Computed values

We ran HSE06 hybrid DFT on sodium chromite (No. 12) and found that its net moment is 0.00 μB/atom.
We ran r2SCAN meta-GGA on ReFe₂Si (No. 225) and found that its net moment is 0.71 μB/atom.
We ran WC on CrMnS₂ (No. 123) and found that its net moment is 2.05 μB/atom.
We ran DFT (PBEsol) on Ba₂HfRuO₆ (No. 123) (-0.8% biaxial strain in the (001) plane) (remark: not the ground state) and found that its net moment is 0.13 μB/atom.
We ran PW91 on TaCo (Pm-3m) (remark: not the ground state) and found that its net moment is 0.79 μB/atom.
When Ca₄In₂Mn₂O₁₁ (No. 123) is calculated with DFT (PBE) (remark: not the ground state), the net moment is 0.32 μB/atom.
When Na4Co3O6 (Cm) is calculated with PBE+U, the net moment is 0.54 μB/atom.
We ran AM05 on K₃MoBr₆ (No. 225) and found that its net moment is 0.30 μB/atom.